r2SCAN-D4/SMD//B3LYP-D4 predicts that aqueous-phase silicon–nitrogen bond hydrolysis assisted by H<sub>2</sub>SO<sub>4</sub> in silicon nitride modeled as the Si(OH)<sub>3</sub>-NHSiH<sub>3</sub> cluster (3 additional explicit water molecules, 1 M preassociated etchant, associative pathway) (remark: this method missed its lab check) has a free energy of the pre-reaction complex with respect to the isolated reactants at 25 °C of 4.0 kJ mol⁻¹.
r2SCAN-D4/SMD//B3LYP-D4 predicts that the cleavage of the Ti–O bond by aqueous F⁻ in the Ti(OH)F<sub>2</sub>-OTi(OH)<sub>3</sub> cluster model of TiO<sub>2</sub> (pathway with the entering group first bound to the metal, at 1 M etchant with 3 more explicit waters) (remark: this method missed its lab check; includes the metal's uptake of water; the metal may hold too few waters; forms with a further bridge, which can be much lower, were left out) has a free energy of the pre-reaction complex with respect to the isolated reactants at 25 °C of -33.0 kJ mol⁻¹, a free energy of TS1 (Ti–F formation with H transfer) relative to the isolated reactants at 25 °C of -0.9 kJ mol⁻¹, a ΔG(INT1) at 25 °C relative to separated reactants (scissile bond intact, incoming non-water ligand coordinated to the metal) of -48.0 kJ mol⁻¹, a ΔG‡(TS2, H transfer) measured from the separated reactants at 25 °C of -18.6 kJ mol⁻¹, a G(INT2) − G(separated reactants) at 25 °C (bond intact, new non-aqua ligand on the metal) of -42.2 kJ mol⁻¹ and a Gibbs free energy of the product complex relative to the separated reactants at 25 °C of -24.2 kJ mol⁻¹.
PBE0-D3(BJ)/SMD//B3LYP-D4 predicts that Si–N bond cleavage in the silicon nitride cluster model Si(OH)F<sub>2</sub>-NHSiH<sub>3</sub> by two HF molecules in aqueous solution (3 additional explicit water molecules, 1 M preassociated etchant, associative pathway) (remark: this method missed its lab check) has a free energy of the pre-reaction complex with respect to the isolated reactants at 25 °C of 23.5 kJ mol⁻¹, a free energy of TS1 (Si–F formation with H transfer) relative to the isolated reactants at 25 °C of 40.9 kJ mol⁻¹, a free energy of intermediate 1 (adduct) at 25 °C with respect to the separated reactants of 14.2 kJ mol⁻¹, a ΔG‡(TS2, H transfer) measured from the separated reactants at 25 °C of 12.4 kJ mol⁻¹, a G<sub>rel</sub> of intermediate 2 (adduct, 25 °C, reference: reactants at infinite separation) of -8.2 kJ mol⁻¹ and a Gibbs free energy of the product complex relative to the separated reactants at 25 °C of -57.6 kJ mol⁻¹.
r2SCAN-D4/SMD//B3LYP-D4 predicts that the aqueous oxidation of the Si-H bond of Si(SiH<sub>3</sub>)(OH)<sub>2</sub>-H (a cluster model of silicon) by H<sub>2</sub>O<sub>2</sub> with HCl (1 mol dm⁻³ preassociated etchant, 3 further water molecules treated explicitly, oxidation in more than one elementary step) (remark: this method missed its lab check) has a free energy of the pre-reaction complex with respect to the isolated reactants at 25 °C of 4.4 kJ mol⁻¹, a Gibbs free energy of the first transition state (Si-O bond formation and 2 H transfers) relative to the separated reactants at 25 °C of 52.6 kJ mol⁻¹, a ΔG(separated reactants → intermediate adduct) at 25 °C of 38.3 kJ mol⁻¹, a ΔG(TS2) relative to separated reactants at 25 °C, H–O forms, Si–H breaks, O–O breaks and 2 H transfers of 63.2 kJ mol⁻¹ and a Gibbs free energy of the product complex relative to the separated reactants at 25 °C of -450.7 kJ mol⁻¹.
r2SCAN-D4/SMD//B3LYP-D4 gives the cleavage of the Si–Ge bond by HF in water for the SiH<sub>2</sub>(GeH<sub>3</sub>)-GeH<sub>3</sub> cluster model of SiGe (etchant 1 mol dm⁻³, 1 additional explicit solvent water, associative mechanism) (remark: this method missed its lab check) a free energy of the pre-reaction complex with respect to the isolated reactants at 25 °C of 28.2 kJ mol⁻¹, a ΔG(separated reactants → intermediate adduct) at 25 °C of 127.4 kJ mol⁻¹ and a ΔG(TS2, Si–Ge cleavage + H transfer) vs. separated reactants at 25 °C of 133.3 kJ mol⁻¹.
PBE0-D3(BJ)/SMD//B3LYP-D4 predicts that H<sub>2</sub>O<sub>2</sub>(aq) oxidation of the Si–C bond of the SiC or SiCO cluster model Si(OH)<sub>2</sub>F–CH<sub>2</sub>SiH<sub>3</sub> (explicit solvation by 3 extra waters, 1 molar etchant, oxidation in more than one elementary step) (remark: this method missed its lab check) has a free energy of the pre-reaction complex with respect to the isolated reactants at 25 °C of 17.5 kJ mol⁻¹, a ΔG(separated reactants → intermediate adduct) at 25 °C of 65.3 kJ mol⁻¹, a relative Gibbs free energy of transition state 2 vs. separated reactants, C–O bond forming, Si–C and O–O bonds breaking and H transfer, at 25 °C of 128.8 kJ mol⁻¹ and a Gibbs free energy of the product complex relative to the separated reactants at 25 °C of -292.4 kJ mol⁻¹.
PBE0-D3(BJ)/SMD//B3LYP-D4 gives the aqueous cleavage of the Si-F bond of Si(OH)3-F by OH⁻ (no further explicit waters, etchant at 1 mol/L, associative path) (remark: this method missed its lab check; with so few waters the separated reactants lie too high, so the etchant seems too reactive) a free energy of the pre-reaction complex with respect to the isolated reactants at 25 °C of -70.5 kJ mol⁻¹, a free energy of TS1 (Si–O formation with H transfer) relative to the isolated reactants at 25 °C of -11.4 kJ mol⁻¹, a ΔG(separated reactants → intermediate adduct) at 25 °C of -70.2 kJ mol⁻¹, a Gibbs free energy of TS2 (Si–F bond cleavage) relative to the separated reactants at 25 °C of -47.8 kJ mol⁻¹ and a Gibbs free energy of the product complex relative to the separated reactants at 25 °C of -71.2 kJ mol⁻¹.
LC-ωPBE-D3(BJ)/SMD//B3LYP-D4 gives the aqueous-phase Si-O bond breaking of the silylated oxide or low-k film cluster model SiH(CH<sub>3</sub>)<sub>2</sub>-OSiH<sub>3</sub> by HF (plus 3 explicit H2O, etchant conc. 1 M, proceeding associatively) (remark: this method missed its lab check) a free energy of the pre-reaction complex with respect to the isolated reactants at 25 °C of 28.7 kJ mol⁻¹, a ΔG(separated reactants → intermediate adduct) at 25 °C of 83.6 kJ mol⁻¹, a G<sub>rel</sub> of the second TS (Si–O bond rupture with 2 H transfers, 25 °C, isolated reactants = 0) of 87.0 kJ mol⁻¹ and a Gibbs free energy of the product complex relative to the separated reactants at 25 °C of 25.2 kJ mol⁻¹.
ωB97M-V/C-PCM//B3LYP-D4 predicts that Si–N bond cleavage by aqueous H<sub>2</sub>PO<sub>4</sub>⁻ in the silicon nitride cluster model Si(NHSiH<sub>3</sub>)<sub>2</sub>(NH<sub>2</sub>)-NHSiH<sub>3</sub> (plus 3 explicit H2O, etchant conc. 1 M, proceeding associatively) (remark: this method missed its lab check) has a free energy of the pre-reaction complex with respect to the isolated reactants at 25 °C of 29.7 kJ mol⁻¹, a ΔG of TS1 for Si-O bond formation at 25 °C with respect to the separate reactants of 50.7 kJ mol⁻¹, a free energy of intermediate 1 (adduct) at 25 °C with respect to the separated reactants of 10.9 kJ mol⁻¹, a ΔG‡(TS2, H transfer) measured from the separated reactants at 25 °C of 27.8 kJ mol⁻¹, a G<sub>rel</sub> of intermediate 2 (adduct, 25 °C, reference: reactants at infinite separation) of 27.9 kJ mol⁻¹ and a G<sub>rel</sub> of the 3rd TS (Si-N bond-breaking step, T = 25 °C, zero at isolated reactants) of 31.8 kJ mol⁻¹.
PBE0-D3(BJ)/SMD//B3LYP-D4 gives the breaking of the Si-Ge bond in a cluster model of SiGe, Si(GeH<sub>3</sub>)(OH)<sub>2</sub>-GeH<sub>3</sub>, on reaction with OH⁻ in the aqueous phase (plus 2 explicit H2O, etchant conc. 1 M, proceeding associatively) (remark: this method missed its lab check) a free energy of the pre-reaction complex with respect to the isolated reactants at 25 °C of -26.8 kJ mol⁻¹, a ΔG of TS1 for Si-O bond formation at 25 °C with respect to the separate reactants of 31.7 kJ mol⁻¹, a free energy of intermediate 1 (adduct) at 25 °C with respect to the separated reactants of -5.9 kJ mol⁻¹, a relative Gibbs energy ΔG of INT2 (bond cleaved, incoming group bound to the central atom, 25 °C, separated reactants as zero) of -42.2 kJ mol⁻¹, a G(TS3, H transfer) − G(isolated reactants) at 25 °C of -35.7 kJ mol⁻¹ and a Gibbs free energy of the product complex relative to the separated reactants at 25 °C of -104.1 kJ mol⁻¹.
PBE0-D3(BJ)/SMD//B3LYP-D4 gives the aqueous cleavage of the Si-O bond of Si(OH)-O at a corner of the cube Si8O12, whose other corners bear H (a cluster model of SiO2) by HF with H3O⁺ (3 additional explicit water molecules, 1 M preassociated etchant, associative pathway) (remark: this method missed its lab check) a free energy of the pre-reaction complex with respect to the isolated reactants at 25 °C of 27.0 kJ mol⁻¹, a free energy of TS1 (Si–F formation with H transfer) relative to the isolated reactants at 25 °C of 78.2 kJ mol⁻¹, a ΔG(separated reactants → intermediate adduct) at 25 °C of 68.8 kJ mol⁻¹ and a Gibbs free energy of the product complex relative to the separated reactants at 25 °C of 8.9 kJ mol⁻¹.
PBE0-D3(BJ)/SMD//B3LYP-D4 predicts that the cleavage of the Si–Si bond in the Si cluster model SiH<sub>2</sub>(SiH<sub>3</sub>)-SiH<sub>3</sub> by HF in water (plus 2 explicit H2O, etchant conc. 1 M, proceeding associatively) (remark: this method missed its lab check) has a free energy of the pre-reaction complex with respect to the isolated reactants at 25 °C of 26.4 kJ mol⁻¹, a Gibbs free energy of the first transition state (Si-F bond formation and 2 H transfers) relative to the separated reactants at 25 °C of 115.2 kJ mol⁻¹, a ΔG(separated reactants → intermediate adduct) at 25 °C of 108.4 kJ mol⁻¹, a relative Gibbs free energy of transition state 2 at 25 °C (Si–Si bond cleavage and H transfer, separated reactants taken as zero) of 120.3 kJ mol⁻¹ and a Gibbs free energy of the product complex relative to the separated reactants at 25 °C of -26.2 kJ mol⁻¹.